Simulation summary

With ωB97M-V/SMD//B3LYP-D4 with no outer waters, we obtain for [InCl$_6$]3− in water (S = 0 state in an octahedral environment) a smallest Wiberg bond order among the In–Cl bonds of 0.49 and a greatest Wiberg index W(In–Cl) of 0.50.